MgFe2O4 (Fd-3m) | r²SCAN+U and HSE06 | ε$_{∞}$: 4.29 | ionic permittivity: 9.99 | refractive index: 2.07 | birefringence: 0.000 | R (below E$_{g}$): 0.122 | electronic part of the polarisability (α$_{el}$): 9.48 Å³ per formula unit; vs experimental value: refractive index 2.38 (spinel, at 589 nm)
SnMn$_{2}$F$_{8}$ (C2/m) | r²SCAN+U and HSE06 | ε$_{∞}$: 2.33 | ionic permittivity: 7.99 | refractive index: 1.53 | birefringence: 0.026 | R (below E$_{g}$): 0.043 | electronic part of the polarisability (α$_{el}$): 10.2 Å³ per formula unit
bavsiite (VBaSi$_{2}$O$_{7}$) | DFT-HSE06 | ε$_{∞}$: 3.04 | refractive index: 1.74 | birefringence: 0.017 | R (below E$_{g}$): 0.073 | electronic part of the polarisability (α$_{el}$): 13.8 Å³ per formula unit; vs experimental value: VBaSi2O7 (suzukiite): refractive index 1.739 (at 589 nm, single value)
CrAlF$_{5}$ (Immm) | r²SCAN+U and HSE06 (remark: has imaginary modes) | ε$_{∞}$: 2.07 | ionic permittivity: 3.54 | refractive index: 1.44 | birefringence: 0.012 | R (below E$_{g}$): 0.032 | electronic part of the polarisability (α$_{el}$): 5.25 Å³ per formula unit
CrSrNaF$_{6}$ (P2$_{1}$/c) | DFT-HSE06 | ε$_{∞}$: 2.12 | refractive index: 1.46 | birefringence: 0.019 | R (below E$_{g}$): 0.035 | electronic part of the polarisability (α$_{el}$): 8.02 Å³ per formula unit
ZnMg$_{2}$O$_{3}$ (Cmc2$_{1}$) | DFT-HSE06 | ε$_{∞}$: 3.01 | refractive index: 1.74 | birefringence: 0.020 | R (below E$_{g}$): 0.072 | electronic part of the polarisability (α$_{el}$): 6.79 Å³ per formula unit
Bi$_{2}$Sr$_{4}$O (I4mm) | r²SCAN and r²SCAN+rVV10 | ε$_{∞}$: 8.10 | ionic permittivity: 14.5 | refractive index: 2.85 | birefringence: 0.110 | R (below E$_{g}$): 0.230 | electronic part of the polarisability (α$_{el}$): 36.7 Å³ per formula unit
MnC6O2N6H8 (C2/m, no. 12) | r²SCAN+rVV10 and HSE06 (remark: has imaginary modes) | ε$_{∞}$: 2.53 | refractive index: 1.59 | birefringence: 0.320 | R (below E$_{g}$): 0.052 | electronic part of the polarisability (α$_{el}$): 20.3 Å³ per formula unit | highest polar longitudinal optical phonon frequency: 3434 cm⁻¹